Simulation summary

| Crystal | Symmetry | Case | Method | Remark | Result | experiment |
|---|---|---|---|---|---|---|
| VMoCSi | P3m1 | - | PBEsol | - | calculated E_gap 0.00 eV | - |
| PbTiN2 | P4/nmm | -3.6% biaxial strain parallel to (100), zero out-of-plane strain | r2SCAN | doubtful: the gap is so narrow that the bands may be crossed or inverted | calculated E_g^dir 0.903 eV | - |
| ScTiGa2 | Pmm2 | - | PBE | - | DOS near E_F (about ±0.2 eV) 1.099 states/eV per atom; avg. Fermi velocity v_F 2.374 10⁵ m/s | - |
| CsKBr2 | P-3m1 | - | PBE | - | volume per atom 43.7 A^3/atom | - |
| NaNbO3 | R3m | +0.8% (0001) biaxial strain | PBE0 | - | calculated E_gap 4.54 eV | unstrained NaNbO3 (Pbcm): band gap 3.48 eV |
| SnSi5 | P-6m2 | - | AM05 | doubtful: it includes the strain energy of another functional's geometry | E_f 0.11 eV/atom | - |
| Sb3AlAs4 | Pmm2 | - | PBEsol | - | DOS near E_F (about ±0.2 eV) 0.209 states/eV per atom | - |
| K3TaNb2O9 | Cm | +3% (001) biaxial strain | PBE0@PBE | - | calculated E_gap 4.85 eV | - |
| CsRbHfF6 | P3m1 | - | WC | - | volume per atom 17.6 A^3/atom | - |
| PdNiSi2 | Pmm2 | -2.25% uniaxial strain along [001] | PET-OMat-S (machine-learned potential) | doubtful | total energy per atom referenced to zero strain 4.583 meV atom⁻¹; tension-positive uniaxial stress -5.398 GPa | - |
| Cd2PtZn | P4/mmm | -2.4% (001) biaxial strain | PBEsol | - | DOS near E_F (about ±0.2 eV) 0.345 states/eV per atom; avg. Fermi velocity v_F 9.606 10⁵ m/s; ⟨σ_∥⟩ (tension positive) -2.723 GPa | - |
| Sr2CaHf2O7 | I4mm | on the lattice of Sr2CaTi2O7 | PBE | - | calculated E_gap 3.85 eV | - |